Computed values

[r2SCAN+rVV10//rev-vdW-DF2] MoOCl* dissociation to MoO* + Cl* over Si-precovered, Si-terminated Mo3Si(110) (14.8 adatoms/nm²), periodic surface cell of 1.35 square nanometres (remark: the same calculation in rev-vdW-DF2 missed its lab check on clean surfaces' barriers; the layer has a lower arrangement that the search missed; the surface itself rearranges): ETS(covered) − ETS(clean), both relative to the gas phase = -0.62 eV
[DD-r2SCAN] baddeleyite-type hafnium dioxide, pair made of a Ti substitutional on Hf and a H interstitial defect, total spin moment of 0 μB in the -1 charge state and 1 μB in the -2 charge state, with a metastable structure in the -1 charge state (remark: one charge is never the lowest (negative U); the pair isn't bound at some charges; such values missed their lab check): PL band width W(0 K) for electron capture by the -1 state = 0.61 eV
[HSE06 on r2SCAN geometries] amorphous Ga-Zn oxide (Ga:Zn = 1:5), O atom (bonded to 1 Ga and 2 Zn at 1.84 to 1.93 Å), defect-free, quenched sample 4 (remark: such values missed their lab check; a learned potential made the glass; the sign means little, as η is near 1): oxygen-17 quadrupolar coupling C_Q = 2.57 MHz
[HSE06] one Si atom replacing C in the vicinity of the SiO2/4H-SiC(1-100) interface, 2.1 Å into the 4H-SiC from interface 2, at a site bonded to 4 Si, Fermi level at the VBM of 4H-SiC, against Si and graphite (remark: one site in one model; not checked against measurements): formation energy for a defect charge of +1 = 4.04 eV, formation energy for a defect charge of 0 = 4.39 eV
[r2SCAN] W atom dissolved interstitially in amorphous Ta39Al14N47, optimized from starting points in the largest free-volume pockets, avg. over sites (remark: this method missed its lab check; a learned potential made the glass; single hops understate the barrier to diffusion): minimum migration energy for one hop = 1.40 eV, E_sol at the TS of the minimum-barrier hop (vs. bulk W) = 3.92 eV
[r2SCAN on r2SCAN+rVV10 geometries] clean α-Al2O3(1-102), surface Al atom (bonded to 5 O, and to N of the adsorbate; 0.2 Å below the adsorbate-free surface's top heavy atom) beside intact adsorbed pyridine, adsorbed at an areal density of 0.82/nm²: ground-state Bader charge of Al = 2.50 e, Bader charge of Al with the core hole (hole charge included) = 2.94 e
[r2SCAN] amorphous In-Ga-Zn oxide (In:Ga:Zn = 10:1:1), O atom (bonded to 3 In and 1 Ga at 1.90 to 2.46 Å), defect-free, quenched sample 7 (remark: such values missed their lab check; a learned potential made the glass): oxygen-17 quadrupolar coupling C_Q = 3.13 MHz, EFG tensor asymmetry = 0.37
[ωB97M-V//ωB97X-D3(BJ)] gas-phase dissociation Ti(C5Me5)H3⁺ (rearranged) → Ti(C5Me5)H2 + H⁺ (remark: not checked against measurements): fragmentation energy at 0 K = 8.75 eV
[optB88-vdW//rev-vdW-DF2] MoH2(EtCp)2 adsorbed on Mo(110) precovered with 1.7 (EtCp) per nm², periodic surface cell of 1.75 square nanometres (remark: the same calculation in rev-vdW-DF2 missed its lab check on clean surfaces; an adsorbate's ring lies on the surface, and has nearly left its metal): adsorbate binding energy (negative = attractive) = -3.89 eV
[HSE06-D3(BJ)] AlN(10-10) slab with a single H adsorbed on every top-layer N and a single NH2 on every top-layer Al, band of the wag of NH2 bonded to Al and Hf (mixed with the twist of NH2 bonded to Al and Hf; one mode per cell) at the reacting site after the step N-H* + HfCl4 → N-HfCl3* + HCl, slab model with a cell area of 0.9 nm² (remark: not checked against measurements; this method's intensities are noisy here, and weak ones by twofold or more; the product may have lower forms): integrated IR absorption intensity per cell, polarised along the surface normal = 44 km/mol
[ωB97M-V//ωB97X-D3(BJ)] the reactant complex of the gas-phase insertion WOF4 + SiHCl → WO(SiHClF)F3, singlet (remark: not checked against measurements): enthalpy at 298 K with respect to the infinitely separated reactants = -66.8 kJ mol⁻¹
[LAK on r2SCAN geometries] amorphous indium gallium zinc oxide with an atomic ratio of In:Ga:Zn = 1:3:6, O atom (bonded to 2 Ga and 1 Zn; 2.48 Å from the defect) at an O vacancy (charge 0; the missing O was bonded to 1 Ga and 3 Zn; nearest metals Ga at 1.4 Å, Zn at 1.7 Å, Zn at 1.8 Å, Zn at 2.5 Å and Zn at 3.5 Å) (remark: such values missed their lab check; a learned potential made the glass): oxygen-17 quadrupolar coupling C_Q = 4.67 MHz
[r2SCAN ΔSCF] InP (indium(III) phosphide), pair made of a Be substitutional on In and an O substitutional on P, charge 0, atom: O with 3 In at 2.18 Å, part of the defect (remark: such values missed their lab check; one k-point can split like atoms by about 0.3 eV): O 1s core-level binding energy shift relative to substitutional O on the P site in charge state +1 = -0.78 eV, initial-state O 1s binding-energy shift with respect to the O_P defect with charge +1 = -1.12 eV, O 1s XPS shift due to final-state effects (referenced to oxygen substituting for phosphorus in the +1 charge state) = 0.34 eV
[r2SCAN] amorphous Ga-Zn oxide (Ga:Zn = 5:1), Ga atom (bonded to 5 O; 2.63 Å from the defect) at interstitial H (charge +1; as a hydroxyl; nearest metals Ga at 2.3 Å, Zn at 2.3 Å, Ga at 2.6 Å, Ga at 2.7 Å and Ga at 2.8 Å) (remark: not checked against measurements; a learned potential made the glass; includes a lasting rearrangement of the glass; without the cell's charged background, about 0.2 eV higher per unit of positive charge; with the core hole its sign may differ): initial-state contribution to the Ga 1s binding energy shift from the average over Ga atoms in the defect-free film = 0.07 eV, initial-state chemical shift of the Ga 1s XPS binding energy from the same atom's defect-free value = 0.32 eV
[PBE0-D3(BJ)//ωB97X-D3(BJ)] gas-phase reaction Ru(acac)2(CO) + cyclo[NHSiH2NHSiH2] → RuH(cyclo[NSiH2NHSiH2])(acac)2(CO), second reactant: a molecular model of a silazane ring of two Si; surface modeled: silicon nitride; acac: acetylacetonate (remark: not checked against measurements; a structure keeps a stray imaginary mode): activation enthalpy ΔH‡ at 298 K for the singlet pathway from isolated reactants = 186.8 kJ mol⁻¹
[binary-encounter-Bethe (BEB) theory on Hartree-Fock orbitals with an ωB97M-V threshold] gaseous LaEt3, name: triethyllanthanum (remark: not checked against measurements): electron-impact total ionization cross section (TICS) at 50 eV = 23.1 Å², electron-impact total ionization cross section (TICS) at 70 eV = 24.0 Å², electron-impact total ionization cross section (TICS) at 100 eV = 22.9 Å², electron-impact total ionization cross section (TICS) at 200 eV = 17.7 Å², electron-impact total ionization cross section (TICS) at 500 eV = 10.2 Å², electron-impact total ionization cross section (TICS) at 1000 eV = 6.12 Å²
[HSE06] bixbyite scandium(III) oxide, Sc vacancy, 6-fold O-coordinated Sc site, mean distance 2.12 Å, total magnetic moment 1 μB for q = +2 and 0 μB for q = +1 (remark: the same atoms are lower as another defect; the spin is unsure; may be a broken-symmetry spin state; such values missed their lab check): reorganisation energy λ for q = +2, starting at the q = +1 equilibrium geometry = 1.06 eV, mean number of phonons emitted (Huang–Rhys factor) on relaxing in charge state +2 from the charge +1 geometry = 22, effective vibrational energy ħΩ of the charge +2 state along the +2/+1 configuration coordinate = 42 meV, reorganisation energy λ for q = +1, starting at the q = +2 equilibrium geometry = 1.29 eV, mean number of phonons emitted (Huang–Rhys factor) on relaxing in charge state +1 from the charge +2 geometry = 24, effective vibrational energy ħΩ of the charge +1 state along the +2/+1 configuration coordinate = 48 meV
[HISS] F dopant at the O site of amorphous In-Zn-O with cation ratio In:Zn = 1:1, O site with d(O–Zn) = 1.93 Å and d(O–In) = 2.11, 2.13, 2.62 Å in the defect-free cell (remark: a learned potential made the glass; not checked against measurements; one site in one model): Fermi level, counted upwards from the conduction band minimum, at which the ion takes two electrons and parts into a neutral O vacancy and a distant ion (charge +1) = 0.40 eV
[HSE06] interstitial oxygen near the interface between amorphous Al2O3 and the underlying amorphous InGaZn4O7, host a-Al2O3, depth from interface 1: 0.1 Å, bonded neighbors: 2 O at q = +2, 2 Al and 3 Zn at q = -2 (remark: one site in one model; a metastable level; not converged with the cell's size; its depth differs with its charge; this method missed its lab check; includes rebonding): offset ΔQ of the potential energy minima in the configuration coordinate diagram, +2/+1 = 19.4 amu^½ Å
[LAK on r2SCAN geometries] amorphous indium gallium zinc oxide with an atomic ratio of In:Ga:Zn = 2:1:1, Ga atom (bonded to 5 O; 3.85 Å from the defect) at interstitial H (charge -1; as H on metal; nearest metals In at 1.8 Å, In at 1.9 Å, Zn at 2.7 Å, Zn at 3.0 Å and In at 3.2 Å) (remark: such values missed their lab check; a learned potential made the glass; usually not the lowest form at this charge): nuclear quadrupole coupling constant C_Q of ⁷¹Ga = 14.3 MHz
[r2SCAN] baddeleyite (zirconium oxide), pair made of an Y substitutional on Zr and a H interstitial defect, defect charge of 0 (remark: such values missed their lab check, which had only other elements): Zr 3d binding energy shift relative to defect-free bulk in the initial-state approximation (single atom 2.8 Å from the defect centre) = 0.10 eV, Zr 3d binding energy shift relative to defect-free bulk in the initial-state approximation (single atom 3.1 Å from the defect centre) = 0.15 eV, Zr 3d binding energy shift relative to defect-free bulk in the initial-state approximation (single atom 4.1 Å from the defect centre) = 0.02 eV
[r2SCAN] amorphous Ga2O3, O atom (bonded to 3 Ga; 3.76 Å from the defect) at an O vacancy (charge +2; the missing O was bonded to 3 Ga; nearest metals Ga at 1.7 Å, Ga at 2.1 Å, Ga at 2.8 Å, Ga at 3.1 Å and Ga at 3.6 Å) (remark: such values missed their lab check; a learned potential made the glass; includes a lasting rearrangement of the glass): oxygen-17 quadrupolar coupling C_Q = 5.13 MHz, EFG tensor asymmetry = 0.81
[r2SCAN+rVV10] polar Pca2₁ phase of HfO2 with 6.25 cat.% Y and compensating vacancies on 1.56% of O sites, in-plane lattice fixed to the polar phase's (001) plane at +1% biaxial strain, most stable orientation of this phase, one Hf30Y2O63 special quasirandom structure: mean Bader net atomic charge on yttrium = 2.24 e, mean Bader net atomic charge on hafnium = 2.73 e, mean Bader net atomic charge on oxygen = -1.37 e
[HSE06 on r2SCAN geometries] amorphous indium gallium zinc oxide with an atomic ratio of In:Ga:Zn = 1:1:4, O atom (bonded to 2 In, 1 Ga and 1 Zn; 2.89 Å from the defect) at an O vacancy with one H 3.6 Å away (charge -1; as H on metal; the missing O was bonded to 2 In and 2 Zn; the metals nearest to the vacant site are In at 1.8 Å, In at 2.1 Å, Zn at 2.3 Å, Zn at 2.4 Å and In at 3.5 Å) (remark: such values missed their lab check; a learned potential made the glass; it may ionize in a larger cell; metals trap two of the electrons, and in HSE06 such forms are almost never as stable as charge +1): oxygen-17 quadrupolar coupling C_Q = -1.84 MHz